Calculated properties

At the r²SCAN+D3(BJ) level, Br incorporated on the S sublattice (BrS) in rhombohedral Sb2SSe2 (R3m, No. 160) (1 in 7) shows a lattice constant a of 4.052 Å.

At the r²SCAN+SOC level, I substituting for Te (site 1 of 2) in Sc8Bi3AsTe4 (R-3m) (1 in 8) shows a density of states within about 0.4 eV of the Fermi level of 0.535 states/eV per atom.

According to rSCAN, RbCdSbBr5Cl (P1) (remark: doubtful: it includes the strain energy of another functional's geometry) has a formation energy of -1.2 eV per atom.

According to MS2, rhombohedral Sc4Sb3AsO12 (R3m, No. 160) (remark: doubtful) has a hole mass (harmonic mean over directions) of 2.504 m_e.

At the DFT (r2SCAN) level, orthorhombic ordered Sn0.125Ge0.625Si0.25 (Pmm2, No. 25) shows a lattice constant a of 4.048 Å, a lattice constant b of 8.089 Å and a lattice constant c of 5.729 Å.

According to DFT (r2SCAN), In incorporated on the Ga sublattice (InGa) in tetragonal WNi6Ga (P4/mmm, No. 123) (1 in 4) has a lattice constant a of 3.586 Å, a lattice constant c of 7.174 Å, a mean distance from the doped site to its 12 nearest neighbours of 2.600 Å and a change in volume per atom of 1.716 %.

According to vdW-DF2, a (100) slab of orthorhombic HfNiSi3 (Cmmm, No. 65) (7.7 Å film) (remark: doubtful: it includes the strain energy of another functional's geometry) has a surface energy of 0.8 J/m².

At the DFT (PBEsol) level, a (100) slab of monoclinic Nb2Mo3 (C2/m, No. 12) (6.5 Å film) shows a theoretical band gap of 0.0 eV.

As measured, In0.5Ga0.5As (alloy) has a band gap of 0.8 eV (polycrystal, 100 K, direct, n = 5e16 to 2.5e18 cm-3, photoconductivity). According to r²SCAN+rVV10, tetragonal ordered In0.5Ga0.5As (I-42m, No. 121) has a theoretical widest gap near the Fermi level of 0.445 eV and a theoretical gap between filled and empty levels of 0.445 eV.

According to hybrid DFT (HSE06), a (110) slab of CsCl-type YbIr (6.9 Å film) (remark: doubtful: it includes the strain energy of another functional's geometry) has a surface energy of 1.3 J/m².

According to DFT-LDA, a (11-20) slab of rhombohedral Pt2CuIn4 (R-3m, No. 166) (8.6 Å film) (remark: doubtful: it includes the strain energy of another functional's geometry) has a surface energy of 1.2 J/m².

According to r²SCAN+D3(BJ), a 2D slab of monoclinic ordered Sn0.5Ge0.5SSe (Cm, No. 8) (2 layers) (remark: doubtful) has an electron effective mass of 0.37 electron masses.